Simulation summary

tetragonal ScLiO2(001) surface (P41212, #92), film thickness 6.6 Å by r²SCAN → surface energy γ 1.35 J m⁻²
Ta2Si (I4/mcm) by LDA → cell length a 6.093 angstrom, c 5.010 angstrom [experiment: a = 6.157, c = 5.039 Å (Al2Cu type, tetragonal)]
monoclinic ZrHf2S6 (C2/m, #12) by HSE06@PBE → calculated bandgap energy 1.69 eV
monoclinic Sn2CuAg5 (Pm, #6) by r²SCAN → DOS near EF (about ±0.4 eV) 0.253 states/eV per atom
trigonal ordered Zr0.5Ti0.5N (P3m1, #156), neutral Zr vacancy (V_Zr), 36-atom host supercell by r²SCAN → avg. 1NN radial relaxation around the defect (+ outward, − inward) 0.081 angstrom, largest displacement of a host atom 0.081 angstrom
monoclinic Al2B2N3P(010) surface (Cm, #8), film thickness 4.0 Å by r²SCAN → CBM depth below vacuum 4.22 eV
orthorhombic ordered InBr0.5I0.5(110) surface (Amm2, #38), film thickness 9.8 Å by optB88-vdW → ionization potential 5.14 eV
cubic SrH2 (Fm-3m, #225) by r²SCAN+D4 → calculated bandgap energy 1.21 eV
cubic Fe2Hf (Fd-3m, #227), Zr atom occupying a Hf lattice site (Zr_Hf), 12.5% Zr doping by r²SCAN → DOS near EF (about ±0.4 eV) 0.475 states/eV per atom, spin polarization near the Fermi level -0.04 %, total spin moment ms of the cell 29.31 μB, maximum spin magnetic moment on a single atom 2.469 μB
trigonal ZnCd2SeTe2 (P3m1, #156) by AM05 (remark: doubtful: it includes the strain energy of another functional's geometry) → ΔEf -0.44 eV atom⁻¹
rhombohedral Bi (R-3m), (10-11) surface, 7.6 Å film by r²SCAN (remark: doubtful) → work function Φ 4.42 eV [experiment: Bi (R-3m): work function 4.4 eV (average of many determinations)]
orthorhombic LiB4Ge (Pmmm, #47), neutral B vacancy (V_B) (site 1 of 2), 24-atom host supercell by GGA-PBE → avg. 1NN radial relaxation around the defect (+ outward, − inward) 0.280 angstrom, largest displacement of a host atom 0.486 angstrom